(11-20) Ba2BiI surface [No. 166], film thickness 12.6 Å
functional: WC
electron affinity χ: 2.61 eV